{"formula": "monoclinic GeN2OSi", "sg": "Cm, No. 8", "case": "+3% uniaxial strain along [010], other dimensions held", "xc": "HSE06@PBE", "theoretical band-gap energy [eV]": 4.62}
{"formula": "tetragonal Li2Se2V", "sg": "P-4m2, No. 115", "xc": "r²SCAN+rVV10", "theoretical band-gap energy [eV]": 0.00}
{"formula": "hexagonal CaClF", "sg": "P63/mmc, No. 194", "case": "+2% biaxial strain in the (11-20) plane", "xc": "HSE06@PBE", "theoretical band-gap energy [eV]": 7.09}
{"formula": "rhombohedral Cs2FI", "sg": "R-3m, No. 166", "case": "at 3 GPa", "xc": "PBEsol", "theoretical band-gap energy [eV]": 3.54}
{"formula": "cubic ordered Si0.25Ge0.75C", "sg": "P-43m, No. 215", "xc": "PBE0@PBE", "theoretical band-gap energy [eV]": 3.13}
{"formula": "hexagonal SSeTa", "sg": "P63mc, No. 186", "case": "at 1 GPa", "xc": "LDA", "theoretical band-gap energy [eV]": 0.00, "experiment": "SSeTa (phase not stated) at ambient pressure: band gap 0 eV (a metal, no gap)"}
{"formula": "3R-tungsten disulfide", "case": "at 4.5 GPa", "xc": "HSE06@PBE", "theoretical band-gap energy [eV]": 1.07, "experiment": "WS2 (3R, R3m) at ambient pressure: optical gap 2.07 eV"}
{"formula": "rhombohedral Al2Cu4Pt", "sg": "R3m, No. 160", "case": "-0.8% uniaxial strain along [0001]", "xc": "PBEsol", "theoretical band-gap energy [eV]": 0.00}
{"formula": "GaY3N4", "sg": "P-43m", "xc": "HSE06", "theoretical band-gap energy [eV]": 1.48}
{"formula": "orthorhombic NbO6SbSn2", "sg": "Pmm2, No. 25", "xc": "PBEsol", "theoretical band-gap energy [eV]": 0.00}
{"formula": "orthorhombic CuGaO4Si", "sg": "I212121, No. 24", "case": "at 3 GPa", "xc": "HSE06", "theoretical band-gap energy [eV]": 2.18}
{"formula": "monoclinic Hf3NbO8", "sg": "P2/m, No. 10", "case": "+3% uniaxial strain along [010]", "xc": "PBE", "theoretical band-gap energy [eV]": 0.00}
{"formula": "tetragonal Ba4Hf2O12TiZr", "sg": "I4mm, No. 107", "case": "-1% uniaxial strain along [100]", "xc": "PBEsol", "theoretical band-gap energy [eV]": 2.58}
{"formula": "WCu2Al", "sg": "Fm-3m", "xc": "PBE", "theoretical band-gap energy [eV]": 0.00}
{"formula": "HfSSe", "sg": "P3m1", "xc": "rSCAN", "theoretical band-gap energy [eV]": 0.85}
{"formula": "brookite titanium dioxide", "sg": "Pbca, No. 61", "xc": "PBE0", "theoretical band-gap energy [eV]": 4.62, "experiment": "band gap 3.1 eV (brookite)"}